Simulation summary

When Sn on S's site in Ge4SeS3 [P-1] (an ordered alloy, on the 2i site with 3 Ge neighbours at a mean 2.43 Å) is calculated with r²SCAN+rVV10 (remark: this charge state isn't settled), the distance between Sn and its nearest neighbor Ge in the -1 charge state is 2.66 Å, the tin displacement from the lattice site in the -1 charge state is 0.19 Å, the distance between Sn and its nearest neighbor Ge in the -2 charge state is 2.64 Å and the tin displacement from the lattice site in the -2 charge state is 0.15 Å.